Simulation summary

Task: estimate the r2SCAN+U result for NiIrSbO<sub>6</sub> (space group P4<sub>2</sub>nm).
Answer: maximum sphere-projected spin moment 1.67 μ_B and energy change from the most favourable altermagnetic order to the most favourable competing order -28 meV per magnetic atom

Q: What does r2SCAN+U+rVV10 give for Tl<sub>2</sub>CoI<sub>4</sub> (space group P2<sub>1</sub>/m)?
A: The maximum sphere-projected spin moment is 2.57 μ_B.